First-principles data

At the r2SCAN level, cubic magnesium zinc yttrium oxide MgZnY₄O₈ in F-43m, no. 216 shows a volume per atom of 14 Å^3/atom.

According to r2SCAN, tetragonal Ti₃TaIn₂ intermetallic in P4/mmm, no. 123 has a volume per atom of 19 Å^3/atom.